Calculated properties

We ran HSE06 on r2SCAN geometries on a Zn atom (bonded to 4 O; 3.91 Å from the defect) at an O vacancy holding one H (charge -1; as H on metal; the missing O was bonded to 1 In, 1 Ga and 1 Zn; nearest metals Zn at 1.6 Å, Ga at 2.0 Å, In at 2.5 Å, Ga at 3.2 Å and Zn at 3.7 Å) in low-density a-InGaZnO$_{4}$ (ρ = 4.75 g/cm³) (remark: such values missed their lab check; a learned potential made the glass; metals trap two of the electrons, and in HSE06 such forms are almost never as stable as charge +1) and found that its ⁶⁷Zn NMR quadrupolar coupling parameter C_Q is 21.4 MHz.